Ru (space group P63/mmc), cleavage fracture on a (0001) plane decorated with Cr_Ru substitutional defects, chromium sheet concentration 3.95/nm², equivalent to 1 in every 4 primitive planar cells, neutral supercell, split at an interlayer distance of 2.13 Å by r²SCAN (remark: this method missed its lab check; r2SCAN probably overstates the clean faces' magnetism) → change in relaxed work of separation per Cr atom (bulk-to-surface segregation energy, negative if embrittling) -0.23 eV, change in relaxed work of separation ΔW_sep/W_sep,0 relative to the pure crystal -2.5 %